Simulation summary

Pt3V2Zn (space group P4/mmm) (+1.5% strain applied along the [001] axis) was studied in PBEsol, where its mean density of states in a window of roughly ±0.2 eV centred on EF equals 0.597 states/eV per atom, its E(ε) − E(0) equals 2.538 meV atom⁻¹ and its uniaxial stress (tension positive) equals 3.985 GPa.
Within PBEsol, CoRuV6 (space group Pm-3) is found to have a mean density of states in a window of roughly ±0.2 eV centred on EF of 0.868 states/eV per atom, a Hill shear modulus of 106.2 GPa, a modulus of elasticity (Hill average) of 276.9 GPa, a C11 of 423.8 GPa, a C12 of 141.0 GPa and a C44 of 87.59 GPa.
Within PBEsol, AsRuZn (space group P4/nmm) is found to have a bulk resistivity at room temperature of 34.3 uOhm cm.
B2NP (space group P-4m2) ((110) in-plane biaxial strain of -1.2%) was studied in vdW-DF2, where its volume equals 8.8 Å³/atom.
Within PBEsol, InKS (space group P21/m) (remark: doubtful) is found to have an average high-frequency dielectric constant of 7.567 and a zero-frequency electronic refractive index (directional average) of 2.751.
Within rVV10, CuNCO (space group Cmcm) is found to have a bulk modulus of 25 GPa.
Within r2SCAN, LiS2Y (space group R-3m) (remark: without LO-TO splitting) is found to have a highest phonon wavenumber at q = 0 (without LO–TO splitting) of 312 cm⁻¹.
Within r2SCAN, Au4Sc (space group I4/m) (+0.8% strain applied along the [110] axis) is found to have a lowest ω_opt(Γ) (< 0 if imaginary) of 70.32 cm⁻¹.
Within r2SCAN, Mn2OsC6As6 (space group P-31m) (remark: without LO-TO splitting) is found to have a highest phonon wavenumber at q = 0 (without LO–TO splitting) of 1149 cm⁻¹.
FNa2RbTe (space group P4/mmm) was studied in r2SCAN, where its calculated VBM–CBM gap equals 2.08 eV.
Within BEEF-vdW, Ba3La (space group Pm-3m) is found to have a volume of 53.1 Å³/atom.
In3Al2P3Sb2 (space group R3m) (+2.25% shear strain between [11-20] and [0001]) was studied in r2SCAN, where its average nearest-neighbor distance equals 2.535 Å, its shortest Sb–neighbor distance in the first coordination shell equals 2.623 Å and its maximum first-shell bond length around antimony equals 2.815 Å.
KHfF5 (space group Immm) was studied in r²SCAN+D3(BJ)-ATM, where its volume equals 19.8 Å³/atom.
BaCaCu2P2 (space group P-3m1) was studied in HSE06, where its bulk modulus equals 68 GPa.
Si2GeO6 (space group Cc) was studied in HSE06, where its calculated VBM–CBM gap equals 6.84 eV.
AlB2GaN4 (space group Pm) ((010) in-plane biaxial strain of +3%) was studied in HSE06, where its calculated VBM–CBM gap equals 4.74 eV.
Within PBEsol, Al2As2InN (space group Cm) (lattice parameters set to InAl2NSb2 values) (remark: without LO-TO splitting) is found to have a highest phonon wavenumber at q = 0 (without LO–TO splitting) of 816 cm⁻¹.
AgBi2CuIn2 (space group F222) was studied in PET-MAD-S 1.6 (machine-learned potential), where its volume equals 23.6 Å³/atom.
CGe2PbSi3Sn (space group Pm) was studied in SOGGA, where its volume equals 21.3 Å³/atom.
KRb3Ag4Se4 (space group I4mm) (+1.8% shear strain between [001] and [110]) was studied in HSE06, where its lowest ω_opt(Γ) (< 0 if imaginary) equals 36.43 cm⁻¹.
Within PBEsol, Rh2Ni3 (space group Immm) is found to have a lowest ω_opt(Γ) (< 0 if imaginary) of 109.1 cm⁻¹.
O4Ra3Se2Sr3 (space group P-1) was studied in mBEEF (remark: doubtful: it includes the strain energy of another functional's geometry), where its ΔHf equals -2.47 eV/atom.
Within PBEsol+D3(BJ), CaMgS3Sr (space group C2/c) (remark: doubtful) is found to have an electron band mass of 0.38 m₀.
Within SevenNet-0 (machine-learned potential), AuHfTi (space group P4/nmm) (remark: doubtful: it relaxed to a cell whose proportions differ from the given one's by over 8%) is found to have a ΔHf of -0.31 eV/atom.